Calculated properties

Rb2AgH3 (rubidium silver hydride) in Fmmm, #69 by r2SCAN + spin-orbit coupling -> valence spin splitting 0.00 meV, valence spin splitting coefficient α 0.00 eV Å, conduction spin splitting 0.00 meV, conduction spin splitting coefficient α 0.00 eV Å
BiGaS3 (bismuth gallium sulfide) in Ama2, #40 by r2SCAN + spin-orbit coupling -> valence spin splitting 15 meV, conduction spin splitting 15 meV, conduction spin splitting coefficient α 0.44 eV Å
Ba2BiAlO6 (barium bismuth aluminum oxide) in Fm-3m, #225 by r2SCAN + spin-orbit coupling -> valence spin splitting 0.00 meV, valence spin splitting coefficient α 0.00 eV Å, conduction spin splitting 0.00 meV, conduction spin splitting coefficient α 0.00 eV Å
K2SeS2O6 in P21/c, #14 by r2SCAN + spin-orbit coupling -> valence spin splitting 0.00 meV, valence spin splitting coefficient α 0.00 eV Å, conduction spin splitting 0.00 meV, conduction spin splitting coefficient α 0.00 eV Å
CsBC3ClF9 in P213, #198 by r2SCAN + spin-orbit coupling -> valence spin splitting 0.00 meV, conduction spin splitting 0.00 meV
h-tungsten(VI) oxide in P63/mcm, #193 by r2SCAN + spin-orbit coupling -> valence spin splitting 0.00 meV, valence spin splitting coefficient α 0.00 eV Å, conduction spin splitting 0.00 meV, conduction spin splitting coefficient α 0.00 eV Å
Cs2SrH4 (cesium strontium hydride) in I4/mmm, #139 by r2SCAN + spin-orbit coupling -> valence spin splitting 0.00 meV, valence spin splitting coefficient α 0.00 eV Å, conduction spin splitting 0.00 meV, conduction spin splitting coefficient α 0.00 eV Å
C9H14Br4 in P-1, #2 by r2SCAN + spin-orbit coupling -> valence spin splitting 0.00 meV, valence spin splitting coefficient α 0.00 eV Å, conduction spin splitting 0.00 meV, conduction spin splitting coefficient α 0.00 eV Å
C18H14N8 in P-1, #2 by r2SCAN + spin-orbit coupling -> valence spin splitting 0.00 meV, valence spin splitting coefficient α 0.00 eV Å, conduction spin splitting 0.00 meV, conduction spin splitting coefficient α 0.00 eV Å
Ac4O2Se3F2 in P-3m1 by r2SCAN + spin-orbit coupling -> valence spin splitting 0.00 meV, valence spin splitting coefficient α 0.00 eV Å, conduction spin splitting 0.00 meV, conduction spin splitting coefficient α 0.00 eV Å
MgZn2SeO6 in C2/c, #15 by r2SCAN + spin-orbit coupling -> valence spin splitting 0.00 meV, valence spin splitting coefficient α 0.00 eV Å, conduction spin splitting 0.00 meV, conduction spin splitting coefficient α 0.00 eV Å
Sr4ZrTi3O12 in P4/mmm by r2SCAN + spin-orbit coupling -> valence spin splitting 0.00 meV, valence spin splitting coefficient α 0.00 eV Å, conduction spin splitting 0.00 meV, conduction spin splitting coefficient α 0.00 eV Å
In4AtBr3 in Cmmm, #65 by r2SCAN + spin-orbit coupling -> valence spin splitting 0.00 meV, valence spin splitting coefficient α 0.00 eV Å, conduction spin splitting 0.00 meV, conduction spin splitting coefficient α 0.00 eV Å
Cs3K(SeO3)2 in P-3m1, #164 by r2SCAN + spin-orbit coupling -> valence spin splitting 0.00 meV, valence spin splitting coefficient α 0.00 eV Å, conduction spin splitting 0.00 meV, conduction spin splitting coefficient α 0.00 eV Å
α-lead tin fluoride by r2SCAN + spin-orbit coupling -> valence spin splitting 0.00 meV, valence spin splitting coefficient α 0.00 eV Å, conduction spin splitting 0.00 meV, conduction spin splitting coefficient α 0.00 eV Å
Ca2SiS8O28 in P21/c, #14 by r2SCAN + spin-orbit coupling -> valence spin splitting 0.00 meV, valence spin splitting coefficient α 0.00 eV Å, conduction spin splitting 0.00 meV, conduction spin splitting coefficient α 0.00 eV Å
C2H3N3S in P21/c, #14 by r2SCAN + spin-orbit coupling -> valence spin splitting 0.00 meV, valence spin splitting coefficient α 0.00 eV Å, conduction spin splitting 0.00 meV, conduction spin splitting coefficient α 0.00 eV Å
SrPdO3 in P63mc by r2SCAN + spin-orbit coupling -> valence spin splitting 0.00 meV, conduction spin splitting 0.00 meV
Mg2HfSnO6 (magnesium hafnium tin oxide) in R3, #146 by r2SCAN + spin-orbit coupling -> valence spin splitting 29 meV, conduction spin splitting 0.00 meV
C15H14F3N3O3 in P-1, #2 by r2SCAN + spin-orbit coupling -> valence spin splitting 0.00 meV, valence spin splitting coefficient α 0.00 eV Å, conduction spin splitting 0.00 meV, conduction spin splitting coefficient α 0.00 eV Å
AlH2Cl3 in Cmcm, #63 by r2SCAN + spin-orbit coupling -> valence spin splitting 0.00 meV, valence spin splitting coefficient α 0.00 eV Å, conduction spin splitting 0.00 meV, conduction spin splitting coefficient α 0.00 eV Å
Cs3NaIn2Br6 (cesium sodium indium bromide) in C2/m, #12 by r2SCAN + spin-orbit coupling -> valence spin splitting 0.00 meV, valence spin splitting coefficient α 0.00 eV Å, conduction spin splitting 0.00 meV, conduction spin splitting coefficient α 0.00 eV Å
C10H12BrNO3 in P21, #4 by r2SCAN + spin-orbit coupling -> valence spin splitting 30 meV, conduction spin splitting 0.00 meV
BiSb3S6 in P21/m, #11 by r2SCAN + spin-orbit coupling -> valence spin splitting 0.00 meV, valence spin splitting coefficient α 0.00 eV Å, conduction spin splitting 0.00 meV, conduction spin splitting coefficient α 0.00 eV Å